DFT results

Tm2Au2Sn (space group P42/mnm) by r²SCAN -> bulk modulus 95 GPa
Ba2Cu2HfSe5 (space group C2/m) by r2SCAN+rVV10 -> bulk modulus 53 GPa
ScMg2Au3 (space group P4/mmm) by r²SCAN -> bulk modulus 95 GPa
PdPt2In4 (space group R-3m) by r²SCAN -> bulk modulus 104 GPa
AuGeTe (space group Pca21) by r²SCAN -> bulk modulus 76 GPa
ordered Hf0.25Zr0.75Sb (space group R3) by r²SCAN -> bulk modulus 112 GPa
ScRh2Si (space group Cmcm) by r²SCAN -> bulk modulus 179 GPa
Sr3Zn4Al2 (space group C2/m) by r²SCAN -> bulk modulus 39 GPa
BaMgZn2Ga2 (space group P-3m1) by r²SCAN -> bulk modulus 52 GPa
BaPt2P (space group I41/amd) by r2SCAN+rVV10 -> bulk modulus 97 GPa
Hf3Fe2Zn (space group P4/mmm) by r²SCAN -> bulk modulus 134 GPa
YbCoIn5 (space group P4/mmm) by r²SCAN -> bulk modulus 65 GPa